First-principles data

We ran r2SCAN+rVV10 on an oxygen adatom on aluminum (100) (remark: the adatom is metastable, as it's lower once it enters or rearranges the surface; the adatom is partly embedded, or the surface buckles under it) and found that its adatom–Al bond length (shortest) at the most stable site is 1.80 Å, its height h at the preferred adsorption site, above the top atom of the clean surface is 0.88 Å, its Bader charge at the most stable site is -1.82 e and its unsigned Hirshfeld spin moment of the adatom in its ground-state adsorption site is 0.00 Bohr magnetons.
When Si–O bond cleavage in Si(OSiH3)3-OSiH3 (SiO2 cluster model) by HF with HCl in aqueous solution (1 M pre-complexed etchant, +3 explicit H2O, associative route) is calculated with LC-ωPBE-D3(BJ)/SMD//B3LYP-D4 (remark: this method missed its lab check), the Gibbs free energy barrier at 25 °C (largest rise from the reactants or any preceding minimum) is 73.0 kJ/mol and the log₁₀(k_TST/s⁻¹) per bond (25 °C, [preassociated etchant] = 1 M) is 0.0.
When the reaction N-H* + MgCp2 → N-Mg(C5H5)* + CpH (first ligand exchange) on α-cristobalite SiO2(101) slab with 4.9 surface NH2 sites per nm² (in-plane supercell area of 1.63 nm²) is calculated with r2SCAN+rVV10 (remark: the surface is metastable, as it has a lower form), the d(Mg–N) of the new bond in the product is 1.98 Å.
We ran HISS on interstitial oxygen near the interface between amorphous Al2O3 and the underlying amorphous InGaZnO4 (4.1 Å into the amorphous InGaZnO4 from interface 2, bonded to 1 Ga + 1 O + 1 Zn at charge 0, bonded to 1 Al + 2 In + 1 Zn at charge -2) (remark: one site in one model; a metastable level in HSE06; not converged with the cell's size; its depth differs with its charge; the same calculation in HSE06 missed its lab check) and found that its 0/-1 CTL referenced to the VBM of amorphous InGaZnO4 is 2.32 eV.
We ran RPBE//rev-vdW-DF2 on the reaction CH2CH* + O* → C2H2* + OH* on Rh(100) (remark: not checked against measurements) and found that its energy of reaction with all species adsorbed separately is -0.73 eV.
We ran HSE06 on Zn on Si's site near the interface of amorphous SiO2 on amorphous InGaZnO4 (model 2) (1.6 Å into the amorphous SiO2 from interface 2, at a site bonded to 4 O) (remark: one site in one model) and found that its net spin magnetic moment in charge state 0 is 0.00 Bohr magnetons, its shortest interatomic distance from the Zn atom to a bonded neighbour, O, charge state 0 is 1.824 Å and its q_IAO(Zn), charge state 0 is 1.52 e.
When the etch step (*Ge)Ge(OH)3 + HCl(g) → *GeH + GeCl(OH)3(g) (HCl breaking the last Ge-Ge back bond) on H/Ge(111) at a coverage of one H on every top-layer Ge atom (simulation cell of 1.25 nm²) is calculated with transition-state theory on HSE06-D3(BJ)//r2SCAN+rVV10 with a ωB97M-V cluster correction (remark: r2SCAN+rVV10 missed its lab check on barriers), the log base 10 of the number of barrier crossings per second per open site from the gas at 25 °C and 1 Torr is -22.1, the log base 10 of the number of barrier crossings per second per open site from the gas at 250 °C and 1 Torr is -12.0, the log base 10 of the number of barrier crossings per second per open site from the gas at 600 °C and 1 Torr is -6.5, the common logarithm of the rate coefficient in s⁻¹ for crossing the barrier from the adsorbed state at 25 °C is -17.5, the common logarithm of the rate coefficient in s⁻¹ for crossing the barrier from the adsorbed state at 250 °C is -4.9 and the common logarithm of the rate coefficient in s⁻¹ for crossing the barrier from the adsorbed state at 600 °C is 1.8.
When a Zn atom (bonded to 4 O; 3.47 Å from the defect) at an O vacancy holding one H (charge -1; as H on metal; the missing O was bonded to 1 In, 1 Ga and 1 Zn; nearest metals Ga at 1.5 Å, In at 1.9 Å, Zn at 2.4 Å, Ga at 3.4 Å and Ga at 3.6 Å) in amorphous In-Ga-Zn-O (In:Ga:Zn = 2:1:1) is calculated with r2SCAN (remark: not checked against measurements; a learned potential made the glass; it may ionize in a larger cell; metals trap two of the electrons, and in HSE06 such forms are almost never as stable as charge +1; without the cell's charged background, about 0.2 eV higher per unit of positive charge; with the core hole its sign may differ), the initial-state Zn 1s core-level binding energy shift relative to the Zn average in the defect-free film is -0.33 eV and the initial-state zinc 1s core-electron binding energy minus that of the same atom without the defect is -0.22 eV.
When the etch reaction CuBr(s) + NH3(g) → CuBr(NH3)(g) of bulk CuBr (F-43m) is calculated with RPBE//r2SCAN+rVV10 (remark: only r2SCAN+rVV10 has a lab check's verdict), the overall reaction energy, normalised to the number of atoms removed is -0.25 eV.
We ran LAK on r2SCAN geometries on an O atom (bonded to 1 In, 1 Ga and 1 Zn; 2.64 Å from the defect) at an O vacancy holding two H (charge 0; as two H on metals; the missing O was bonded to 2 In and 2 Zn; nearest metals In at 2.0 Å, Zn at 2.1 Å, Zn at 2.2 Å, In at 2.9 Å and Ga at 3.1 Å) in amorphous In-Ga-Zn oxide (In:Ga:Zn = 1:1:4) (remark: such values missed their lab check; a learned potential made the glass) and found that its C_Q(¹⁷O) is 4.56 MHz.
When the elementary step CH2CHCH2* → CH2CHCH* + H* on RhAl(110) (Al/Rh termination, AlCl precoverage 5.9 nm⁻²) (in-plane cell area 1.01 nm²) is calculated with rev-vdW-DF2 (remark: this method missed its lab check on clean surfaces' barriers; a lower path, on which other bonds change too, may exist; only an estimate, as no saddle converged), the change in transition-state energy from the clean surface, with both energies relative to the gas is 1.71 eV.
We ran r2SCAN+rVV10 on calcium-doped ZrO2 in the polar Pca2_1 phase, Ca on 6.25% of cation sites with compensating V_O on 3.12% of O sites ((001) thin film, +2% epitaxial strain, one Zr30Ca2O62 SQS supercell, lowest unconstrained path found for ferroelectric switching of 32 f.u.) (remark: the polar phase is strongly distorted) and found that its volume per cation at the transition state is 35.06 Å3 and its computed energy band gap (at the transition state) is 4.0 eV.
We ran LDA on rutile-type TiO2 with 1 substitutional B on the Ti sublattice and 1 interstitial H per 16-formula-unit cell (most stable ordering identified (P1), optimized at zero stress, undistorted rutile axes labeled so that a ≤ b) (remark: not checked against measurements; the rutile cell can't hold a distortion that may lower it) and found that its lattice parameter along the a axis is 4.538 Å, its b-axis length is 4.597 Å, its unit-cell edge length c is 2.904 Å, its cell volume per formula unit is 30.29 Å3 and its maximum absolute deviation of the lattice angles α, β, γ from 90° is 0.3 degrees.
When the band of the C-C stretch of CH3 bonded to C (mixed with the rock of CH3 bonded to C; bend of CH bonded to two C and Ru; one mode per cell) at the reacting site after the step Ru(EtCp)2 → C14H17Ru* + H* (Ru(EtCp)2 dissociates at a C-H bond of an ethyl's CH3) on Ir(111), with a quarter layer of O in fcc hollows (2×2) (1.0 nm² cell) is calculated with r2SCAN+rVV10 (remark: the product may have lower forms), the average bond length for the stretching mode is 1.522 Å, the longitudinal interatomic force constant (Cartesian IFC) of the bond is 18.4 eV/Å² and the weight of the assigned motion in the band is 37 %.
We ran r2SCAN on a Zn atom (bonded to 4 O at 1.93 to 2.07 Å) in a-GaZnO (Ga:Zn = 1:5) (quenched, defect-free, sample ID 6) (remark: such values missed their lab check; a learned potential made the glass) and found that its ⁶⁷Zn quadrupolar coupling constant C_Q is 15.1 MHz and its quadrupole asymmetry parameter η is 0.58.
When interstitial N in monoclinic ZrO2 (P21/c) (net spin 1 μB at charge -2 and 0 μB at charge -3) is calculated with DD-r2SCAN (remark: one charge is never the lowest (negative U); such values missed their lab check), the structural relaxation energy of the q = -2 state from the atomic positions of the q = -3 state is 1.81 eV, the Huang-Rhys parameter for charge state -2, from the relaxed geometry of charge state -3 is 63, the effective phonon energy ħΩ in charge state -2, along the -2/-3 configuration coordinate is 26 meV, the structural relaxation energy of the q = -3 state from the atomic positions of the q = -2 state is 1.74 eV, the Huang-Rhys parameter for charge state -3, from the relaxed geometry of charge state -2 is 58 and the effective phonon energy ħΩ in charge state -3, along the -2/-3 configuration coordinate is 27 meV.